First-principles data

formula & space group & case & functional & remark & density of states N(E) averaged over approximately E$_F$ ± 0.4 eV [states/eV per atom] \\
\hline
titanium vanadium tungsten carbide Ti$_3$VWC$_5$ & R3m & neutral C-site vacancy (v$_{\mathrm{C}}$) (site 1 of 5), 40-atom host supercell & DFT-PBEsol & - & 0.344 \\
Cu$_2$ZnAsS$_4$ & I-42m & Te on the S site (TeS), 1 of 16 replaced & DFT-HSE06 & doubtful: the cells may differ in a second way, such as a distortion that only some of them made, so their differences needn't come from the stated change & 0.205 \\